Simulation summary

When the elementary step AlH(CH$_3$)$_2$Cl* + RuCl(CO)$_3$* → Al(CH$_3$)$_2$Cl* + RuHCl(CO)$_3$* on Al-terminated RuAl(100) is calculated with harmonic transition-state theory on RPBE//rev-vdW-DF2 (remark: no saddle, as the path falls straight to the products), the log10 of the forward rate constant in site⁻¹ s⁻¹ at 200 °C and unit coverages is 0.8, the log10 of the forward rate constant in site⁻¹ s⁻¹ at 300 °C and unit coverages is 3.0, the log10 of the forward rate constant in site⁻¹ s⁻¹ at 400 °C and unit coverages is 4.5 and the lg(k$_{rev}$/s⁻¹) at 300 °C, site-normalised, unit coverages is 3.0.

When Ru(0001) with adsorbed CH$_3$NC(CH$_3$)NCH$_2$ is calculated with optB88-vdW//rev-vdW-DF2 (remark: the same calculation in rev-vdW-DF2 missed its lab check on binding energies), the harmonic Gibbs free energy of adsorption at 10 Pa and 200 °C is -1.87 eV, the harmonic Gibbs free energy of adsorption at 10 Pa and 300 °C is -1.57 eV and the harmonic Gibbs free energy of adsorption at 10 Pa and 400 °C is -1.27 eV.

We ran r2SCAN+rVV10 on a shorted capacitor of tetragonal (P4mm) PbTiO3 (001) between Pt(001) electrodes (13 cation planes thick, ending in TiO2, fcc Pt strained to fit the film, abrupt single-domain model, planes counted from the interface that the polarization points away from) (remark: not checked against measurements) and found that its cation ⟨q$_{Bader}$⟩ in cation layer 13 is 2.12 e.

We ran r2SCAN+rVV10 on an inhibitor layer of trimethoxy(propyl)silane (bound by Si(nPr)(OMe)3 + H* → SiC5H13O2* + CH4O) on OH-terminated amorphous Ta$_2$O$_5$ (4.7 OH nm⁻²) (0.8 molecules per nm² in a 1.27 nm² surface cell) (remark: one patch of a glass that a learned potential made; the slab has a lower form) and found that its van der Waals surface coverage is 0.36, its largest opening diameter is 7.2 angstrom and its mean z$_{top}$ of the molecules above the surface is 3.0 angstrom.

We ran ωB97M-V/SMD//B3LYP-D4 on F⁻-mediated splitting of GeCl(OH)$_2$-OGeH$_3$ (GeO$_2$ model cluster) at its Ge–O bond under aqueous conditions (1 M etchant, 3 more waters treated explicitly, associative channel) (remark: this method missed its lab check; the change with temperature is unreliable) and found that its Δ‡G at 80 °C (greatest increase from the reactants or any preceding local minimum) is 65.9 kJ/mol and its base-10 logarithm of the per-bond Eyring rate in s⁻¹ at 80 °C and an etchant concentration of 1 mol L⁻¹ is 3.1.

We ran r2SCAN meta-GGA on an O atom (bonded to 2 In and 2 Zn at 1.97 to 2.26 Å) in amorphous oxide with a metal composition of In:Ga:Zn = 1:3:2 (pristine, quenched model 7) (remark: such values missed their lab check; a learned potential made the glass; the sign means little, as η is near 1) and found that its nuclear quadrupole coupling constant C_Q of ¹⁷O is 1.41 MHz and its η (EFG) is 0.95.

When (0001) cleavage through a layer of substitutional Ge on Co sites in cobalt (Co) (P6$_3$/mmc) (4.78 Ge atoms/nm² (1 per 4 primitive surface cells), charge-neutral supercell, cleaved between atomic layers 1.98 Å apart) is calculated with DFT (PBEsol), the largest site magnetic moment with the two halves pulled rigidly apart by 2.2 Å is 1.76 Bohr magnetons and the largest magnetic moment on any atom after complete rigid separation is 1.76 Bohr magnetons.

When the reaction Ti(C2H5)CpCl2* → TiCpCl2* + C2H5* on Al-terminated Al3Ti(110) is calculated with rev-vdW-DF2 (remark: this method missed its lab check; a bond is so stretched that an adsorbate may be little more than its pieces; the barrier may be far too high, as the path may not begin at the reactant's lowest pose), the barrier height from the adsorbed reactant to the transition state is 0.97 eV.

When the H-transfer step from adsorbed NH$_3$ to the Ni(111) surface, NH$_3$* → NH$_2$* + H* is calculated with rev-vdW-DF2 (remark: this method missed its lab check), the barrier height from the adsorbed reactant to the transition state is 1.26 eV and the transition-state energy relative to the gas-phase reactant is 0.28 eV.

When cubic zinc-blende Al$_{0.67}$Sc$_{0.33}$N with 25% of the cations substituted by Ga (unstressed, disorder represented by a single Al$_{20}$Sc$_{16}$Ga$_{12}$N$_{48}$ quasirandom cell) is calculated with DFT-LDA (remark: not checked against measurements), the relative energy with respect to the wurtzite phase is 82.2 meV per formula unit.

When tetragonal MoSi$_2$(112) slab with Si termination and a CO adsorbate layer (surface cell area 1.24 nm²) is calculated with rev-vdW-DF2 (remark: not checked against measurements), the E$_{ads}$ per adsorbate at 0.8 nm⁻² (average, negative = bound) is -0.78 eV.

When V$_\text{Ge}$ in hexagonal germanium dioxide (q = 0) is calculated with r2SCAN meta-GGA (remark: such values missed their lab check), the initial-state O 1s core-level binding energy shift relative to pristine bulk for an atom 3.3 Å from the defect center (3rd highest value among 3 inequivalent site types at that distance) is -0.38 eV, the initial-state O 1s core-level binding energy shift relative to the pristine crystal for an atom 3.3 Å from the defect center (2nd highest value among 3 inequivalent site types at that distance) is -0.26 eV, the oxygen 1s initial-state core-level shift (CLS) in binding energy with respect to the pristine crystal, for the one atom with the highest value among 3 inequivalent types 3.3 Å from the center of the defect is 0.07 eV, the O 1s ΔBE (initial state, defective minus perfect crystal, 2-atom average at 3.4 Å from the defect center) is -0.09 eV, the initial-state Ge 2p core-level shift ΔE$_B$ with respect to the perfect crystal for the atom at 3.4 Å from the defect centre is 0.12 eV and the initial-state O 1s core-level shift ΔE$_B$ with respect to the perfect crystal for the atom at 3.5 Å from the defect centre is 0.02 eV.

We ran CCSD(T)//PBE0-D3(BJ) on the gas-phase reaction Si(iPr)Cl3 → SiCl3 + iPr and found that its bond dissociation enthalpy at 298 K is 370.6 kJ/mol.

When gas-phase CO⁺ formation via e⁻ + Co(CO)$_4$ → Co(CO)$_3$ + CO⁺ + 2e⁻ is calculated with PBE0-D3(BJ)//ωB97X-D3(BJ) (remark: not checked against measurements), the thermochemical threshold E$_{th}$(0 K) is 15.24 eV.

When a C atom (in C4H10Al; bonded to 2 H, C and Al; one of 2 alike) of the adsorbed product of the step N-H* + AlEt3 → N-AlEt2* + C2H6 on AlN(10$\bar{1}$0) with one NH$_2$ on each surface Al atom and one H on each surface N atom (adsorption density 1.08 nm⁻²) is calculated with PBEsol ΔSCF on r2SCAN+rVV10 geometries (remark: not checked against measurements; the product may have lower forms), the core-level shift (CLS) of C 1s relative to carbon bonded to 2 H, one C and one Al in the free AlEt3 molecule is -1.66 eV.

We ran DFT (PBEsol) on migration of the C$_\text{O}$–V$_\text{O}$ pair in hafnium oxide (HfO$_2$) (Pca2$_1$) (path: the lowest for long-range travel along one line, charge 0) (remark: not checked against measurements) and found that its migration barrier is 1.48 eV.

When Mo(111) with adsorbed MoOF$_2$ is calculated with detailed balance with unit sticking on optB88-vdW//rev-vdW-DF2 (remark: the same calculation in rev-vdW-DF2 missed its lab check on binding energies), the log₁₀ of the desorption rate coefficient in s⁻¹ at 200 °C is -43.6, the log₁₀ of the desorption rate coefficient in s⁻¹ at 300 °C is -32.7 and the log₁₀ of the desorption rate coefficient in s⁻¹ at 400 °C is -25.1.

When the band of the antisymmetric deformation of CH3 bonded to N (mixed with the umbrella of CH3 bonded to N; 8 modes per cell) at the reacting site before the step O-H* + O-Hf(C5H5)(NMe2)2* → (O)2Hf(C5H5)(NMe2)* + HNMe2 (earlier: HfCp(NMe2)3 binds at O-H and loses NMe2 as HNMe2) on amorphous SiO$_2$ surface with 4.1 OH groups per nm² (cell area 1.5 nm²) is calculated with DFT (PBEsol) (remark: such values missed their lab check in r2SCAN+rVV10; one small patch, and a learned potential made the glass), the harmonic band position averaged over modes with intensities as weights is 1415 1/cm.

When the reaction Cl* + H* → HCl(g) (recombinative desorption) at the two atoms of one dimer (Si-Cl and Si-H) on otherwise H-covered Si(001)-2×1, strained by +3.0% in its plane (2.51 nm² cell) is calculated with HSE06-D3(BJ)//r2SCAN+rVV10 with a CCSD(T) cluster correction (remark: not checked against measurements), the reaction energy ΔE$_r$ to the isolated products is 2.89 eV, the reaction energy ΔE before by-product desorption, products adsorbed is 2.73 eV and the E$_{des}$ of the gaseous product is 0.16 eV.

When H-decorated O vacancy near the interface of amorphous Al$_2$O$_3$ on amorphous InGa$_3$Zn$_2$O$_8$ (in the amorphous InGa$_3$Zn$_2$O$_8$, 2.6 Å away from interface 1) is calculated with HSE06 hybrid DFT (remark: one site in one model; the passivant doesn't stay bonded at the defect), the total spin magnetic moment (q = +1) is 0.00 Bohr magnetons, the shortest bond length of the H atom, to O, charge state +1 is 0.966 angstrom and the intrinsic atomic orbital (IAO) partial charge of H in charge state +1 is 0.39 e.

We ran transition-state theory on optB88-vdW//r2SCAN+rVV10 on tricarbonyl(1,3-cyclohexadiene)ruthenium adsorbed on a full inhibitor layer of acetylacetone (enol) (bound by Hacac + NH2* → C5H7O2* + NH3; 3.4 per nm²) on amorphous Si3N4 with 4.3 NH2 and 4.3 NH per nm² (1.16 nm² cell, gas at 10 Pa) (remark: not checked against measurements; one patch of a glass that a learned potential made; the slab has a lower form; with estimated vibrations) and found that its log10 of the fractional coverage of physisorbed or chemisorbed intact molecules in equilibrium with the gas at 250 °C, not counting reactions is -7.4.

We ran HSE06 hybrid DFT on the (H$_\text{i}$–H$_\text{i}$) defect complex in zinc blende indium phosphide (ground-state configuration in each charge state) (remark: the pair may not be bound) and found that its variation in defect formation energy with Fermi level at the top of the valence band, charge state +2, isotropic volume change of -1.5% is 192 meV, its variation in defect formation energy with Fermi level at the top of the valence band, charge state +2, isotropic volume change of +1.5% is -189 meV, its ΔE$_f$ at -2% biaxial strain in the (001) plane, lowest-energy defect orientation, q = +2, E$_F$ = E$_{VBM}$ is 312 meV, its ΔE$_f$ at +2% biaxial strain in the (001) plane, lowest-energy defect orientation, q = +2, E$_F$ = E$_{VBM}$ is -25 meV, its change in defect formation energy at -1% strain under uniaxial stress along [110] for charge state +2, most favorable orientation, Fermi level at the VBM is 140 meV and its change in defect formation energy at +1% strain under uniaxial stress along [110] for charge state +2, most favorable orientation, Fermi level at the VBM is -29 meV.

We ran RPBE//rev-vdW-DF2 on the O-transfer step from adsorbed CH$_3$CO to the Rh(111) surface, CH$_3$CO* → CH$_3$C* + O* and found that its barrier height from the adsorbed reactant to the transition state is 1.49 eV.

We ran r2SCAN+rVV10 on rescaled PBEsol geometries on the (4 4 $\bar{1}$) face of nickel monoaluminide (NiAl) (Pm$\bar{3}$m) (miscut from (110), not reconstructed, energetically preferred edge in PBEsol at the middle of the chemical potential range, most undercoordinated atom aluminum with 7 neighbors, 0.5 Al atoms per period above the bulk-plus-terrace count) (remark: not checked against measurements) and found that its specific surface energy (chemical potentials midway between the pure elements' limits) is 2.15 J m⁻².